Simulation summary

[Boltzmann equation in r2SCAN+U] GaCrTeO6 (P42nm) (remark: without scattering by spins): ratio of the best direction's lattice thermal conductivity to the worst's at 300 K by the Boltzmann equation in r2SCAN+U = 1.13, lattice thermal conductivity in its worst direction at 300 K by the Boltzmann equation in r2SCAN+U = 25.79 W/(m K), mean lattice thermal conductivity in r2SCAN+U at 300 K = 26.9 W/(m K)
[Boltzmann equation in r2SCAN+U] schafarzikite-type MnSb2O4 (remark: without scattering by spins): ratio of the best direction's lattice thermal conductivity to the worst's at 300 K by the Boltzmann equation in r2SCAN+U = 1.40, lattice thermal conductivity in its worst direction at 300 K by the Boltzmann equation in r2SCAN+U = 2.44 W/(m K), mean lattice thermal conductivity in r2SCAN+U at 300 K = 2.80 W/(m K)